ordered Ca₃Sn₀.₇₅Si₀.₂₅O (space group Im3̄m, cubic) was studied in DFT (PBEsol), where its transverse speed of sound in a polycrystal equals 3.721 km/s and its elastic Debye temperature equals 439.3 K.
Within SevenNet-0 (machine-learned potential), Y₂MnFe₃Ge₄ (space group C222, orthorhombic) is found to have a transverse speed of sound in a polycrystal of 1.906 km/s and an elastic Debye temperature of 249.2 K.
Within PET-OMat-S (machine-learned potential), PtCd₃Ag (space group Cm, monoclinic) is found to have a transverse speed of sound in a polycrystal of 1.294 km/s and an elastic Debye temperature of 163.1 K.
Within PET-OMat-S (machine-learned potential), ordered EuMg₀.₅Zn₀.₅Al₃ (space group C222, orthorhombic) is found to have a transverse speed of sound in a polycrystal of 2.894 km/s and an elastic Debye temperature of 342.1 K.
Within MACE-MPA-0+D3(BJ) (machine-learned potential), ordered Sr₂Mg₀.₅Zn₀.₅SbAs (space group Cm, monoclinic) is found to have a transverse speed of sound in a polycrystal of 2.139 km/s and an elastic Debye temperature of 229.8 K.
Within MACE-MPA-0 (machine-learned potential), MnNi4Si5Ge (space group Cm) is found to have a transverse speed of sound in a polycrystal of 3.040 km/s and an elastic Debye temperature of 422.9 K.
Ga₄BP₅ (space group R3m, rhombohedral) was studied in DFT (PBEsol), where its transverse speed of sound in a polycrystal equals 3.798 km/s and its elastic Debye temperature equals 475.4 K.
Within PET-OMat-S (machine-learned potential), Pt₂Co₃Ru₃Al₈ (space group I4/mmm, tetragonal) is found to have a transverse speed of sound in a polycrystal of 3.310 km/s and an elastic Debye temperature of 466.0 K.